DFT results

r²SCAN predicts that interstitial Mo in amorphous La2O3 (charge +2, mean over cells' lowest sites) (remark: a learned potential made the glass; charge or spin leaves the guest in some cells) has a QTAIM charge of Mo of 1.34 e and a total magnetization of 2.7 μB.
r2SCAN on r2SCAN+rVV10 geometries predicts that a surface Mo atom (bonded to 10 Mo, and to O of the adsorbate; 0.1 Å above the adsorbate-free surface's top heavy atom; one of 2 alike) beside intact adsorbed CO2 on adsorbate-free Mo(110) (coverage 0.89 per nm²) (remark: at best metastable, as a reacted form is lower) has a net Bader charge of the molybdenum atom in the ground state of 0.30 e and a Mo Bader charge (core-hole state, incl. hole charge) of -0.13 e.